DFT results

PtCdGa [F$\bar{4}$3m] by GGA-PBEsol (remark: doubtful) => excess enthalpy over a mechanical mixture of Fm$\bar{3}$m PtCd$_2$ and Fm$\bar{3}$m PtGa$_2$ 60.81 meV atom⁻¹